Q: What does r2SCAN give for orthorhombic Ba3Al3Si2 (Cmcm, orthorhombic) (remark: metallic, and in good metals electrons carry most of the heat)?
A: The B/G is 1.31, the longitudinal sound velocity is 4.58 km/s, the v_t is 2.81 km/s, the average sound velocity is 3.11 km/s, the Debye characteristic temperature is 298 K and the minimal lattice thermal conductivity (k_min) is 0.59 W/m·K.